Mo(CO)6 adsorbed on silicon (100)-(2×1) surface in which every dimer carries one OH group and one hydrogen atom (OH always on the same side of the row) (1.18 nm² of surface per supercell) was studied in transition-state theory on optB88-vdW//r2SCAN+rVV10 (remark: not checked against measurements), where its log10 of the first-order rate constant for molecular desorption in s⁻¹ at 150 °C equals 11.0, its log10 of the first-order rate constant for molecular desorption in s⁻¹ at 250 °C equals 12.2 and its log10 of the first-order rate constant for molecular desorption in s⁻¹ at 350 °C equals 12.9.

An O atom (bonded to 1 In and 2 Zn; to 1 In, 1 Ga and 2 Zn without the defect; 3.88 Å from the defect) at an O vacancy (charge 0; the missing O was bonded to 1 In, 1 Ga and 1 Zn; nearest metals In at 1.8 Å, Zn at 1.9 Å, Ga at 2.3 Å, In at 2.9 Å and In at 3.5 Å) in amorphous InGaZnO4 was studied in r2SCAN (remark: such values missed their lab check; a learned potential made the glass), where its ¹⁷O quadrupole coupling constant (C_Q) equals -2.67 MHz and its η_Q equals 0.61.

Within LAK on r2SCAN geometries, a Ga atom (bonded to 4 O; 3.28 Å from the defect) at interstitial H (charge -1; as H on metal; nearest metals Zn at 1.7 Å, In at 1.9 Å, In at 2.8 Å, Zn at 3.0 Å and Zn at 3.2 Å) in amorphous oxide with a metal composition of In:Ga:Zn = 3:1:2 (remark: such values missed their lab check; a learned potential made the glass; usually not the lowest form at this charge; includes a lasting rearrangement of the glass) is found to have a C_Q(⁷¹Ga) of -7.6 MHz.

The etch step *Hf + *OH + HF(g) → *Hf-F + H2O(g) (HF turning OH into H2O) on amorphous HfO2 (6.7 OH/nm²) (periodic surface cell, 1.19 nm² in area) was studied in rev-vdW-DF2//r2SCAN+rVV10 (remark: not checked against measurements; a better way to the gas may need less; one patch of a glass that a learned potential made; other bonds change too), where its desorption energy (E_des) of the gas-phase product equals 0.83 eV.

the cleavage of the Si-N bond in SiH3-NHSiH3 (a model cluster for hydrogen-rich silicon nitride or polysilazane) by aqueous H3PO4 (1 M etchant, +3 explicit H2O, direct reaction, no adduct formed) was studied in ωB97M-V/C-PCM//B3LYP-D4 (remark: this method missed its lab check; ωB97M-V's Si-N barriers are far below those from measured etch rates), where its Gibbs free energy barrier at 25 °C (largest rise from the reactants or any preceding minimum) equals 55.3 kJ mol⁻¹ and its log10 of the per-bond transition state theory rate in s⁻¹ at 25 °C in 1 M etchant equals 3.1.

Within ωB97M-V/SMD//B3LYP-D4, the aqueous cleavage of the Si-Cl bond of Si(SiH3)3-Cl (a cluster model of silicon after a halogen's etch) by OH⁻ (3 further explicit waters, etchant at 1 mol/L, direct path with no adduct) (remark: this method missed its lab check; in ωB97M-V/SMD it lies below a neighboring minimum, so is no barrier from that side) is found to have a ΔG(25 °C) for separated reactants → TS (Si–Cl cleavage with Si–O formation and 2 H transfers) of 34.1 kJ mol⁻¹.

wurtzite GaN with Zn on 8.33% of the cation sites and Ge on 8.33% of the cation sites (stress-free, one quasi-random Ga40Zn4Ge4N48 cell) was studied in PBEsol (remark: not checked against measurements), where its unit-cell edge length a equals 3.184 Å and its cell length c equals 5.192 Å.

Within rev-vdW-DF2, the reaction cyclo[CH(SiH3)CHCHCHCH]* → cyclo[CH(SiH2)CHCHCHCH]* + H* on Si-terminated C49-TiSi2(021) (axes a < c < b) (remark: this method missed its lab check) is found to have a forward activation barrier from the adsorbed reactant of 0.40 eV and a transition-state energy referenced to the vapor-phase reactant of -1.34 eV.

Within r2SCAN-D4//ωB97X-D3(BJ), gaseous tBu-dad (name: 1,4-di-tert-butyl-1,4-diazabutadiene) (remark: not checked against measurements) is found to have a vertical electron detachment energy of the anion of 0.74 eV.

single Sn vacancy in a freestanding 1T-SnSe2 monolayer was studied in r2SCAN+rVV10+SOC (remark: such values missed their lab check), where its (−/2−) defect level above the top of the valence band equals 1.61 eV, its (−/2−) defect level below the bottom of the conduction band equals -0.53 eV and its (-1/-2) charge transition level relative to the vacuum level equals -4.68 eV.

Within rev-vdW-DF2//r2SCAN+rVV10, the reaction [CH3O3S]* + Mo(CO)6 → [CH3O3S]Mo(CO)5* + CO at a full inhibitor layer of methanesulfonic acid (bound by MeSO3H + OH* → CH3SO3* + H2O; 3.6 per nm²) on OH-terminated amorphous Al2O3 (7.2 OH nm⁻²) (1.11 nm² of surface per supercell) (remark: not checked against measurements; one patch of a glass that a learned potential made; the slab has a lower form) is found to have an E_TS − E(separated reactants) of 1.03 eV, an E_a from the adsorbed state of 1.36 eV, a final-state energy with products adsorbed, relative to reactants at infinite separation of 0.59 eV and a ΔE_rxn (separated reactants → separated products) of 0.77 eV.

Within harmonic transition-state theory on RPBE//rev-vdW-DF2, the fragmentation of surface-bound CHOH into surface-bound CH and OH on the (001) face of beta-Mo2N terminated by molybdenum and nitrogen (remark: the program warned about an electronic state; the saddle has no imaginary mode on a rigid slab) is found to have a log10(k_1/s⁻¹), forward step, T = 200 °C of 11.3, a log10(k_1/s⁻¹), forward step, T = 300 °C of 11.6 and a log10(k_1/s⁻¹), forward step, T = 400 °C of 11.8.

A Ga atom (bonded to 5 O; to 4 O without the defect; 2.68 Å from the defect) at an O vacancy (charge +2; the missing O was bonded to 1 In, 1 Ga and 2 Zn; nearest metals Zn at 1.8 Å, In at 2.1 Å, Zn at 2.5 Å, Ga at 2.7 Å and Zn at 3.1 Å) in amorphous oxide with a metal composition of In:Ga:Zn = 2:1:3 was studied in r2SCAN (remark: not checked against measurements; a learned potential made the glass; includes a lasting rearrangement of the glass; without the cell's charged background, about 0.2 eV higher per unit of positive charge; with the core hole its sign may differ), where its initial-state Ga 1s binding energy relative to the average for gallium in the defect-free film equals 0.30 eV and its initial-state Ga 1s core-level shift (CLS) from the same atom's binding energy in the pristine structure equals 0.17 eV.

H interstitial in 2:2:1 (In:Ga:Zn) amorphous In-Ga-Zn oxide (structure 6, 168 atoms per cell, E_F = E_C, μ = ½E(H2)) was studied in DD-PBE0 (remark: a learned potential made the glass; not checked against measurements; includes a lasting rearrangement of the glass), where its energy of formation at the most favourable site as a hydroxyl group with two neighbouring trapped electrons (charge -1) equals -0.34 eV.

Antimony at the germanium position in zinc-blende Ge0.5Si0.5 (ordered approximant, net defect charge +1 e, 1×10²⁶ defects/m³, e-ph scattering omitted) was studied in PBEsol (partly with r2SCAN force constants) + T-matrix and Boltzmann transport (remark: the same calculation in r2SCAN missed its lab check on dopants that give free carriers; the real, disordered material conducts heat much less well), where its average inverse relaxation time for phonon-defect scattering at 0.5 THz equals 0.0062 ns⁻¹, its average inverse relaxation time for phonon-defect scattering at 1 THz equals 0.13 ns⁻¹, its average inverse relaxation time for phonon-defect scattering at 1.5 THz equals 1.1 ns⁻¹, its average inverse relaxation time for phonon-defect scattering at 2 THz equals 12 ns⁻¹, its average inverse relaxation time for phonon-defect scattering at 3 THz equals 31 ns⁻¹ and its average inverse relaxation time for phonon-defect scattering at 4 THz equals 22 ns⁻¹.

A Zn atom (bonded to 4 O; 2.57 Å from the defect) at an O vacancy (charge +2; the missing O was bonded to 1 In and 3 Zn; nearest metals Zn at 2.0 Å, Zn at 2.3 Å, In at 2.4 Å, Zn at 2.6 Å and Zn at 3.3 Å) in amorphous oxide with a metal composition of In:Ga:Zn = 1:1:4 was studied in LAK on r2SCAN geometries (remark: such values missed their lab check; a learned potential made the glass), where its ⁶⁷Zn NMR quadrupolar coupling parameter C_Q equals 20.9 MHz.

The reaction Cl(g) → Cl(surface) on Mo(110) surface carrying 4.8 adsorbed chlorine atoms per nm², with no termination before adsorption (periodic surface cell, 0.84 nm² in area) was studied in r2SCAN+rVV10 (remark: this method missed its lab check), where its average reaction energy from zero to this coverage equals -4.58 eV.

Within r2SCAN+rVV10, Al-doped rutile TiO2 with 2 Al replacing Ti and 1 O vacancy per 8 formula units (lowest-energy configuration in the search, zero-stress geometry, symmetry Cm, a ≤ b along the parent rutile axes) (remark: not checked against measurements; a lower form of the rutile cell exists) is found to have a unit-cell edge length a of 4.534 Å, a b lattice parameter of 4.534 Å, a unit-cell dimension c of 2.954 Å, a V_f.u. of 30.35 Å3 and a greatest deviation of any interaxial angle from 90° of 1.7 deg.

the perovskite phase of SrSnO3 (epitaxial (110) film, in-plane biaxial strain of 0%, orthorhombic Pnma) was studied in HSE06 on r2SCAN+rVV10 geometries (remark: not checked against measurements; functionals give different space groups), where its calculated band gap E_g equals 3.63 eV.

An O atom (bonded to 5 In; 3.91 Å from the defect) at an O vacancy (charge +2; the missing O was bonded to 3 In; nearest metals In at 2.0 Å, In at 2.3 Å, In at 2.7 Å, In at 3.2 Å and In at 3.3 Å) in amorphous In-Zn oxide (In:Zn = 5:1) was studied in HSE06 on r2SCAN geometries (remark: such values missed their lab check; a learned potential made the glass), where its ¹⁷O quadrupole coupling constant (C_Q) equals 2.67 MHz.

a layer of adsorbed SiF on Si-terminated ZrSi2(021) (lattice parameters c < a < b) (slab area 0.92 × 10⁻¹⁴ cm² per cell) was studied in RPBE//rev-vdW-DF2 (remark: not checked against measurements; lies above a mixture of thinner and denser layers in rev-vdW-DF2), where its adlayer energy of formation normalized per adsorbate, 13.1 adsorbates per nm², reference gases HF, SiH4 and H2 equals -0.54 eV.

The reaction CoCp(CO)2 → Co(C5H5)(CO)* + CO (CoCp(CO)2 = dicarbonyl(cyclopentadienyl)cobalt) on methylated a-SiO2 representing SiOCH, with surface densities of 2.8 nm⁻² for Si-CH3 and 1.4 nm⁻² for OH (1.45 nm² of surface per supercell) was studied in HSE06-D3(BJ)//r2SCAN+rVV10 (remark: r2SCAN+rVV10 missed its lab check on barriers; one patch of a glass that a learned potential made; the slab may have a lower form), where its E_a from the adsorbed state equals 1.90 eV and its E_TS − E(separated reactants) equals 1.08 eV.

Within detailed balance with unit sticking on r2SCAN+rVV10//rev-vdW-DF2, atomic I adsorbed on Sc/Si-terminated ScSi(010) (axes c < a < b) (remark: the same calculation in rev-vdW-DF2 missed its lab check on binding energies; the program warned about an electronic state) is found to have a base-10 logarithm of the desorption rate constant in s⁻¹ at 200 °C of -28.3, a base-10 logarithm of the desorption rate constant in s⁻¹ at 300 °C of -21.0 and a base-10 logarithm of the desorption rate constant in s⁻¹ at 400 °C of -15.8.

The O-O pair (interstitial O) in Al (Fm-3m) (108-site supercell, 3.35 Å apart, sharing no host neighbours, each O beside 4 Al) was studied in r2SCAN (remark: not checked against measurements; may not be converged with the k-mesh), where its binding energy of the complex (positive if association is favoured) equals 0.032 eV.

Within r2SCAN+rVV10, the removal of one surface atom as RuF(g) on Ru(0001), with a quarter layer of O in hcp hollows (2×2), after adsorbing 4.0 F per nm² (1.01 nm² cell) (remark: not checked against measurements; an upper bound) is found to have an energy cost of removal at the easiest site found, with any ligands abstracted from the surface of 7.44 eV.

the gas-phase reaction SnH3(OSiMe3) → SnH3 + OSiMe3 was studied in a collision-limit estimate on r2SCAN-D4//PBE0-D3(BJ) (remark: not checked against measurements), where its log10 of an upper bound on the high-pressure rate constant in s⁻¹ at 200 °C equals -23.0, its log10 of an upper bound on the high-pressure rate constant in s⁻¹ at 300 °C equals -15.8 and its log10 of an upper bound on the high-pressure rate constant in s⁻¹ at 400 °C equals -10.8.

Within B3LYP-D4/C-PCM, aqueous-phase B–O cleavage of the borosilicate glass model B(OH)2–OSi(OH)3 by the HF/H3O⁺ combination (3 additional explicit water molecules, 1 M preassociated etchant, associative pathway) (remark: this method missed its lab check) is found to have a ΔG at 25 °C from the lower to the upper of the two points defining the ωB97M-V barrier of 36.2 kJ mol⁻¹.

the transition state in the aqueous oxidation of the Ge-Si bond of GeH2(SiH3)-SiH3 (a cluster model of SiGe) by H2SO5 (3 further explicit waters, etchant at 1 mol/L, its parts already together, one-step oxidation; at this point: Ge-O forms, Si-O forms, Ge-Si breaks, O-O breaks and 2 H transfers) was studied in B3LYP-D4/C-PCM, where its internuclear distance of the scissile Ge–Si bond to the leaving group equals 2.498 Å, its imaginary-mode frequency ν_i (magnitude) equals 576 cm-1, its length of the forming Ge–O bond equals 2.699 Å and its angle of the bond being formed to the leaving-group bond equals 46 deg.

Within optB88-vdW//rev-vdW-DF2, an adlayer of Al(CH3) on Al/Co-terminated CoAl(110) (0.91 nm² cell) (remark: not checked against measurements) is found to have an average formation energy per adsorbed species at 1.1 per square nanometre, referred to solid aluminum and the gases CH4 and H2 of -1.01 eV, an average formation energy per adsorbed species at 2.2 per square nanometre, referred to solid aluminum and the gases CH4 and H2 of -1.06 eV, an average formation energy per adsorbed species at 3.3 per square nanometre, referred to solid aluminum and the gases CH4 and H2 of -1.07 eV, an average formation energy per adsorbed species at 4.4 per square nanometre, referred to solid aluminum and the gases CH4 and H2 of -1.10 eV, an average formation energy per adsorbed species at 6.6 per square nanometre, referred to solid aluminum and the gases CH4 and H2 of -1.07 eV and an average formation energy per adsorbed species at 7.7 per square nanometre, referred to solid aluminum and the gases CH4 and H2 of -0.97 eV.

Within r2SCAN + T-matrix and Boltzmann transport, zinc at the carbon position in zinc-blende silicon carbide (BTE-RTA, T = 300 K, n_def = 1 × 10^20 cm^-3, charge q = +4, Zn relaxed into a vacancy–Zn_i-like complex, phonon–electron scattering omitted) (remark: this method missed its lab check on dopants that give free carriers; the defect's scattering is probably a little low; may not be converged in the phonon mesh) is found to have a 50% accumulation frequency of the lattice thermal conductivity of 1.9 THz and a phonon MFP Λ at κ_cum/κ_L = 50% of 3700 nm.

one F atom replacing one O atom in amorphous In-Ga-Zn oxide (In:Ga:Zn atomic ratio 5:1:3) (at an O site originally bonded to In at 2.07 Å, Zn at 2.15 Å, In at 2.23 Å, In at 2.34 Å, Fermi level at the conduction band minimum, against ½F2 and ½O2) was studied in HSE06 (remark: a learned potential made the glass; not checked against measurements; one site in one model; may include the glass's own relaxation), where its defect formation energy, q = +1 equals -1.78 eV.

adsorbed Al(CH3CH(CH3)O)I2 on the Al-terminated (110) facet of Al3Ti was studied in rev-vdW-DF2 (remark: this method missed its lab check on binding energies), where its harmonic free energy of adsorption at 10 Pa and 200 °C equals -1.44 eV, its harmonic free energy of adsorption at 10 Pa and 300 °C equals -1.14 eV and its harmonic free energy of adsorption at 10 Pa and 400 °C equals -0.84 eV.